## Mo(NMe2)4 adsorbed on amorphous SiO2 with 2.1 OSiMe3 and 2.1 OH per nm², coverage 0.69 per nm², intact
r2SCAN+rVV10 in VASP results
remark: not checked against measurements; one small patch, and a learned potential made the glass; the surface is metastable, as it has a lower form
adsorption energy, negative when adsorption is favourable: -0.74 eV

## Si(OEt)4 adsorbed on bare α-Al2O3(0001), molecular adsorption, coverage 0.73 nm⁻²
ωB97M-V//r2SCAN+rVV10 results
remark: not checked against measurements
adsorption energy, negative when adsorption is favourable: -2.58 eV

## SiH2 on Si(100)-(2×1) with each dimer atom capped by a single Cl, molecular adsorption, coverage 0.85 nm⁻²
HSE06-D3//r2SCAN+rVV10 results
remark: not checked against measurements; at best metastable, as a reacted form is lower in r2SCAN+rVV10
adsorption energy, negative when adsorption is favourable: -1.09 eV